Computed values

5-layer stack of BN in Ab Bc Ca Ab Bc stacking, stacking notation starts at the bottom, capitals mark anions
functional: rev-vdW-DF2 with spin-orbit coupling
remark: not checked against measurements
mean electrostatic potential at layer 2's atoms minus layer 1's (from the bottom): 163.0 mV
mean electrostatic potential at layer 3's atoms minus layer 2's (from the bottom): 143.0 mV
mean electrostatic potential at layer 4's atoms minus layer 3's (from the bottom): 140.2 mV
mean electrostatic potential at layer 5's atoms minus layer 4's (from the bottom): 108.0 mV

a 5-layer stack of MoS2 in AbA BcB CbC AcA CbC stacking, sites lettered from the bottom, anions in capitals
functional: optB86b-vdW
remark: not checked against measurements
mean electrostatic potential at layer 2's atoms minus layer 1's (from the bottom): -50.3 mV
mean electrostatic potential at layer 3's atoms minus layer 2's (from the bottom): 0.1 mV
mean electrostatic potential at layer 4's atoms minus layer 3's (from the bottom): 58.1 mV
mean electrostatic potential at layer 5's atoms minus layer 4's (from the bottom): -65.3 mV

4-layer stack of H-MoTe2 in AbA CaC AcA CaC stacking, stacking notation starts at the bottom, capitals mark anions
functional: rev-vdW-DF2 with spin-orbit coupling
remark: not checked against measurements
mean electrostatic potential at layer 2's atoms minus layer 1's (from the bottom): 63.4 mV
mean electrostatic potential at layer 3's atoms minus layer 2's (from the bottom): 1.8 mV
mean electrostatic potential at layer 4's atoms minus layer 3's (from the bottom): -8.2 mV

5-layer stack of WS2 in AbA BcB CbC BcB AbA stacking, stacking notation starts at the bottom, capitals mark anions
functional: r2SCAN+rVV10
remark: not checked against measurements
mean electrostatic potential at layer 2's atoms minus layer 1's (from the bottom): -47.0 mV
electron transfer upward from layer 1 to layer 2: 1.66 ×10¹² cm⁻²
mean electrostatic potential at layer 3's atoms minus layer 2's (from the bottom): -0.3 mV
electron transfer upward from layer 2 to layer 3: -0.02 ×10¹² cm⁻²
mean electrostatic potential at layer 4's atoms minus layer 3's (from the bottom): 0.3 mV
electron transfer upward from layer 3 to layer 4: 0.02 ×10¹² cm⁻²

5-layer stack of WSe2 in AbA CaC AbA BcB CaC stacking, stacking notation starts at the bottom, capitals mark anions
functional: DFT (LDA)
remark: not checked against measurements
mean electrostatic potential at layer 2's atoms minus layer 1's (from the bottom): 76.0 mV
mean electrostatic potential at layer 3's atoms minus layer 2's (from the bottom): -63.7 mV
mean electrostatic potential at layer 4's atoms minus layer 3's (from the bottom): -65.5 mV
mean electrostatic potential at layer 5's atoms minus layer 4's (from the bottom): -78.1 mV

a stack of α-In2Se3-type In2S3 (fourfold side down), α-In2Se3-type In2S3 (fourfold side up) and α-In2Se3-type In2S3 (fourfold side down) (bottom to top) in AbBcA BaCcB CaAbC stacking, sites lettered from the bottom, anions in capitals
functional: DFT (LDA)
remark: not checked against measurements
mean electrostatic potential at layer 2's atoms minus layer 1's (from the bottom): 22.4 mV
mean electrostatic potential at layer 3's atoms minus layer 2's (from the bottom): -9.2 mV